Calculated properties

* Ti₅P₃ (titanium phosphide) (P6₃/mcm), vanadium substituting for titanium (5-fold site), 1-in-20 replacement: optPBE-vdW (remark: doubtful: it includes the strain energy of another functional's geometry) substitution energy 0.80 eV
* LaPtAl intermetallic (Pnma), (001) surface plane, 11.7 Å slab: r²SCAN work function 2.75 eV